Calculated properties

Task: estimate the r2SCAN+D3(BJ) result for Al-site Sn (Sn_Al) in AlLa3BeS7 in P6_3 (1 of 4 replaced).
Answer: theoretical widest gap near the Fermi level 1.243 eV and theoretical gap between filled and empty levels 0.232 eV

Q: What does DFT-HSE06 give for a neutral Ga-on-In antisite (Ga_In) (next to 4 As) in Ga5In2As6Sb in R3m (supercell of 42 atoms)?
A: The theoretical widest gap near the Fermi level is 0.237 eV and the theoretical gap between filled and empty levels is 0.237 eV.